{"formula": "TiFeCo2Ir2Al2", "sg": "P-4m2, tetragonal", "xc": "r²SCAN", "(ρλ)_max (worst transport axis) [×10⁻¹⁶ Ω m²]": 55.8, "transport spin polarization Pt [%]": 100}
{"formula": "Sc3Ru2Cu", "sg": "Cmmm, orthorhombic", "xc": "r²SCAN", "(ρλ)_max (worst transport axis) [×10⁻¹⁶ Ω m²]": 16.6}